Computed values

1. monoclinic hafnium dioxide in P2₁/c, monoclinic, Bᵢ, charge +1: r2SCAN meta-GGA (remark: such values missed their lab check) initial-state ΔBE(O 1s) vs. defect-free crystal (single atom at r = 3.0 Å from defect center) 0.32 eV, initial-state ΔBE(O 1s) vs. defect-free crystal (single atom at r = 3.1 Å from defect center) 0.35 eV, initial-state ΔBE(O 1s) vs. defect-free crystal (single atom at r = 3.5 Å from defect center) 0.51 eV, initial-state ΔBE(O 1s) vs. defect-free crystal (single atom at r = 4.1 Å from defect center) 0.48 eV, initial-state ΔBE(O 1s) vs. defect-free crystal (single atom at r = 4.4 Å from defect center) 0.44 eV
2. monoclinic zirconium oxide, Oᵢ, charge +2: r2SCAN meta-GGA (remark: such values missed their lab check) initial-state ΔBE(O 1s) vs. defect-free crystal (single atom at r = 4.1 Å from defect center) 0.54 eV
3. hafnium zirconate in Pc, monoclinic, Nᵢ, polar orthorhombic phase, Hf and Zr in alternate (001) planes, charge +3: r2SCAN meta-GGA (remark: such values missed their lab check) initial-state O 1s core-level binding energy shift relative to pristine bulk for an atom 1.4 Å from the defect center (3rd highest value among 3 inequivalent site types at that distance) 3.10 eV, initial-state O 1s core-level shift (ΔBE) from pristine bulk for one atom in the shell 1.4 Å from the defect center, ranked 2nd of the shell's 3 site classes by decreasing value 3.16 eV, initial-state ΔEB(O 1s), defective minus perfect crystal, for a single atom 1.4 Å from the defect centre (highest signed value of 3 site types there) 3.41 eV, O 1s binding energy shift from the defect-free crystal in the initial-state approximation, for one atom 2.5 Å from the defect centre (lower value of 2 site types at this distance) 0.29 eV, initial-state O 1s core-level binding energy shift relative to the pristine crystal for an atom 2.5 Å from the defect center (higher value of 2 inequivalent site types at that distance) 0.53 eV, initial-state ΔBE(O 1s) vs. defect-free crystal (single atom at r = 2.9 Å from defect center) 0.43 eV
4. indium gallium zinc oxide in P2/m, monoclinic, Hᵢ–Mg(Zn) complex, Ga and Zn ordered in rows, charge +1: r2SCAN meta-GGA (remark: such values missed their lab check) initial-state ΔBE(O 1s) vs. defect-free crystal (single atom at r = 3.0 Å from defect center) 0.25 eV, O 1s binding energy shift from the defect-free crystal in the initial-state approximation, for one atom 3.6 Å from the defect centre (lower value of 2 site types at this distance) 0.66 eV, initial-state O 1s core-level binding energy shift relative to the pristine crystal for an atom 3.6 Å from the defect center (higher value of 2 inequivalent site types at that distance) 0.72 eV, initial-state ΔBE(O 1s) vs. defect-free crystal (single atom at r = 5.1 Å from defect center) 0.55 eV
5. periclase (magnesia), Hᵢ–B(Mg) complex, charge 0: r2SCAN meta-GGA (remark: such values missed their lab check) initial-state O 1s core-level shift (CLS) in binding energy vs. pristine bulk, mean over 3 atoms 1.8 Å from the defect centre 1.03 eV, initial-state O 1s core-level shift (CLS) in binding energy vs. pristine bulk, mean over 3 atoms 2.4 Å from the defect centre -0.99 eV
6. alpha-aluminium oxide in R3̄c, rhombohedral, Cᵢ, charge +2: r2SCAN meta-GGA (remark: such values missed their lab check; metastable, as the same atoms form a lower defect) initial-state ΔBE(O 1s) vs. defect-free crystal (single atom at r = 3.0 Å from defect center) 0.82 eV, initial-state ΔBE(O 1s) vs. defect-free crystal (single atom at r = 3.5 Å from defect center) 1.02 eV, initial-state ΔBE(O 1s) vs. defect-free crystal (single atom at r = 3.8 Å from defect center) 1.13 eV, initial-state ΔBE(O 1s) vs. defect-free crystal (single atom at r = 3.9 Å from defect center) 1.11 eV, initial-state ΔBE(O 1s) vs. defect-free crystal (single atom at r = 4.1 Å from defect center) 1.02 eV
7. alpha-quartz SiO2 in P3221, Al on Si's site next to Ge on Si's site, charge -1: r2SCAN meta-GGA (remark: such values missed their lab check) initial-state ΔBE(O 1s) vs. defect-free crystal (single atom at r = 0.7 Å from defect center) -1.77 eV, initial-state ΔBE(O 1s) vs. defect-free crystal (single atom at r = 2.3 Å from defect center) -2.10 eV, initial-state ΔBE(O 1s) vs. defect-free crystal (single atom at r = 2.4 Å from defect center) -0.77 eV, initial-state ΔBE(O 1s) vs. defect-free crystal (single atom at r = 2.7 Å from defect center) -2.16 eV, initial-state ΔBE(O 1s) vs. defect-free crystal (single atom at r = 2.8 Å from defect center) -0.74 eV, initial-state ΔBE(O 1s) vs. defect-free crystal (single atom at r = 2.9 Å from defect center) -2.13 eV
8. bixbyite indium sesquioxide in Ia3̄, cubic, Te(O), charge +2: r2SCAN meta-GGA (remark: such values missed their lab check) initial-state ΔEB(O 1s), defective minus perfect crystal, for a single atom 3.3 Å from the defect centre (highest signed value of 3 site types there) 1.08 eV, initial-state ΔBE(O 1s) vs. defect-free crystal (single atom at r = 3.4 Å from defect center) 0.68 eV, initial-state ΔBE(O 1s) vs. defect-free crystal (single atom at r = 3.6 Å from defect center) 0.96 eV, initial-state ΔBE(O 1s) vs. defect-free crystal (single atom at r = 3.9 Å from defect center) 1.12 eV
9. beta-Ga2O3 in C2/m, C on O's site next to a vacancy of O, charge 0, on the Ga site with 4 O at 1.84 to 1.87 Å, the O site with 3 Ga at 1.84 to 1.94 Å and the O site with 4 Ga at 1.87 to 2.07 Å: r2SCAN meta-GGA (remark: such values missed their lab check) O 1s binding energy shift from the defect-free crystal in the initial-state approximation, for one atom 4.4 Å from the defect centre (lower value of 2 site types at this distance) 0.53 eV, initial-state O 1s core-level binding energy shift relative to the pristine crystal for an atom 4.4 Å from the defect center (higher value of 2 inequivalent site types at that distance) 0.61 eV
10. wurtzite zinc(II) oxide, As(Zn), charge +3: r2SCAN meta-GGA (remark: such values missed their lab check) initial-state O 1s core-level shift (CLS) in binding energy vs. pristine bulk, mean over 4 atoms 1.7 Å from the defect centre 3.01 eV, initial-state ΔBE(O 1s) vs. defect-free crystal (single atom at r = 3.2 Å from defect center) 1.33 eV
11. hexagonal lanthanum(III) oxide in P3̄m1, trigonal, Vac(La)–Si(La) complex, charge -2: r2SCAN meta-GGA (remark: such values missed their lab check) initial-state ΔBE(O 1s) vs. defect-free crystal (single atom at r = 4.3 Å from defect center) -0.56 eV, initial-state ΔBE(O 1s) vs. defect-free crystal (single atom at r = 4.4 Å from defect center) -0.51 eV, initial-state ΔBE(O 1s) vs. defect-free crystal (single atom at r = 4.6 Å from defect center) -0.51 eV, initial-state ΔBE(O 1s) vs. defect-free crystal (single atom at r = 4.8 Å from defect center) -0.14 eV, initial-state ΔBE(O 1s) vs. defect-free crystal (single atom at r = 5.2 Å from defect center) -0.48 eV
12. cubic Y2O3 in Ia-3, vacancy of O next to interstitial H, charge -1: r2SCAN meta-GGA (remark: such values missed their lab check) initial-state ΔBE(O 1s) vs. defect-free crystal (single atom at r = 4.5 Å from defect center) -0.11 eV, initial-state ΔBE(O 1s) vs. defect-free crystal (single atom at r = 5.1 Å from defect center) -0.32 eV
13. rutile SnO2 in P42/mnm, In on Sn's site next to a vacancy of O, charge +1: r2SCAN meta-GGA (remark: such values missed their lab check) initial-state ΔBE(O 1s) vs. defect-free crystal (single atom at r = 2.1 Å from defect center) 0.63 eV, initial-state O 1s core-level shift (CLS) in binding energy vs. pristine bulk, mean over 2 atoms 2.3 Å from the defect centre 0.11 eV, initial-state ΔBE(O 1s) vs. defect-free crystal (single atom at r = 2.5 Å from defect center) -0.10 eV, initial-state O 1s core-level shift (CLS) in binding energy vs. pristine bulk, mean over 2 atoms 3.1 Å from the defect centre 0.68 eV, O 1s binding energy shift from the defect-free crystal in the initial-state approximation, for one atom 3.2 Å from the defect centre (lower value of 2 site types at this distance) -0.11 eV, initial-state O 1s core-level binding energy shift relative to the pristine crystal, averaged over 2 atoms at 3.2 Å from the defect center (higher value of 2 inequivalent site types at that distance) 0.56 eV
14. α-stannous oxide in P4/nmm, tetragonal, F(O), charge +1: r2SCAN meta-GGA (remark: such values missed their lab check) initial-state O 1s core-level shift (CLS) in binding energy vs. pristine bulk, mean over 4 atoms 2.6 Å from the defect centre 0.25 eV, initial-state O 1s core-level shift (CLS) in binding energy vs. pristine bulk, mean over 2 atoms 3.8 Å from the defect centre 0.29 eV, initial-state O 1s core-level shift (CLS) in binding energy vs. pristine bulk, mean over 2 atoms 3.9 Å from the defect centre 0.30 eV